the study of a defect (r2SCAN+rVV10, against HSE06's band edges) gives the point defect H_i in wurtzite indium(III) arsenide (space group P63mc) a defect formation energy for a midgap Fermi level, minimized over the allowed atomic chemical potentials of 1.51 eV. the study of a defect (r2SCAN, against HSE06's band edges) predicts that the point defect C_i in beta-tantalum oxide nitride has a defect formation energy for a midgap Fermi level, minimized over the allowed atomic chemical potentials of 4.31 eV and an interstitial E_f at EF = Eg/2 (elemental chemical potential) of 4.31 eV. the study of a defect (r2SCAN+rVV10, against HSE06's band edges) predicts that the point defect Ag_i in In2AlSb3 (space group I-4m2) has a defect formation energy for a midgap Fermi level, minimized over the allowed atomic chemical potentials of 1.19 eV and an interstitial E_f at EF = Eg/2 (elemental chemical potential) of 1.19 eV. the study of a defect (r2SCAN, against HSE06's band edges) predicts that the point defect N_O in B4 zinc(II) oxide has a defect formation energy for a midgap Fermi level, minimized over the allowed atomic chemical potentials of 2.41 eV. the study of a defect (r2SCAN+rVV10, against HSE06's band edges) gives the point defect Ag_i in MgHg2CdSe4 (space group I-42m) a defect formation energy for a midgap Fermi level, minimized over the allowed atomic chemical potentials of 0.31 eV and an interstitial E_f at EF = Eg/2 (elemental chemical potential) of 0.31 eV. the study of a defect (r2SCAN, against HSE06's band edges) predicts that Co on Si's site in Be2GeSiN4 (space group I-4) has a defect formation energy for a midgap Fermi level, minimized over the allowed atomic chemical potentials of 3.34 eV. the study of a defect (r2SCAN, against HSE06's band edges) gives the point defect Ag_i in triclinic La2W2O9 a defect formation energy for a midgap Fermi level, minimized over the allowed atomic chemical potentials of 1.45 eV and a silver interstitial defect formation energy relative to the pure element, with the Fermi level at midgap of 1.45 eV. the study of a defect (r2SCAN, against HSE06's band edges) gives the point defect Co_i in La3SnO6 (space group R-3) a defect formation energy for a midgap Fermi level, minimized over the allowed atomic chemical potentials of 1.23 eV and an interstitial E_f at EF = Eg/2 (elemental chemical potential) of 1.23 eV. the study of a defect (r2SCAN+rVV10, against HSE06's band edges) gives the point defect Ag_i in Sb2AsS2 (space group C2/m) a defect formation energy for a midgap Fermi level, minimized over the allowed atomic chemical potentials of 1.09 eV and an interstitial E_f at EF = Eg/2 (elemental chemical potential) of 1.09 eV. the study of a defect (r2SCAN, against HSE06's band edges) predicts that interstitial Mg in Cu2HgSnSe2S2 (space group C2) has a defect formation energy for a midgap Fermi level, minimized over the allowed atomic chemical potentials of 1.54 eV and an interstitial E_f at EF = Eg/2 (elemental chemical potential) of -1.12 eV. the study of a defect (r2SCAN, against HSE06's band edges, with one trapped carrier's self-interaction removed) predicts that the point defect K_Ba in BaTm2O4 (space group Cmcm) has a defect formation energy for a midgap Fermi level, minimized over the allowed atomic chemical potentials of -0.15 eV and a ΔHf of the defect at EF = E_VBM + Eg/2 on its energetically preferred site, in its most favorable growth limit of -0.15 eV. the study of a defect (r2SCAN+rVV10, against HSE06's band edges) gives the point defect Ag_In in AgHg2InS4 (space group Cm) a defect formation energy for a midgap Fermi level, minimized over the allowed atomic chemical potentials of 0.96 eV. the study of a defect (r2SCAN, against HSE06's band edges) gives the point defect Ru_Si in Mg2GeSiN4 (space group Pmn21) a defect formation energy for a midgap Fermi level, minimized over the allowed atomic chemical potentials of 4.20 eV. the study of a defect (r2SCAN, against HSE06's band edges) gives the point defect In_Cd in CdIn2GeN4 (space group I-42m) a defect formation energy for a midgap Fermi level, minimized over the allowed atomic chemical potentials of -1.46 eV. the study of a defect (r2SCAN+rVV10, against HSE06's band edges) gives Al on Sn's site in Zn2Sn2Sb3As (space group C2) a defect formation energy for a midgap Fermi level, minimized over the allowed atomic chemical potentials of 0.28 eV. the study of a defect (r2SCAN, against HSE06's band edges, with one trapped carrier's self-interaction removed) predicts that the point defect Sc_Ti in tetragonal perovskite barium titanium oxide has a defect formation energy for a midgap Fermi level, minimized over the allowed atomic chemical potentials of -0.26 eV and a ΔHf of the defect at EF = E_VBM + Eg/2 on its energetically preferred site, in its most favorable growth limit of -0.26 eV.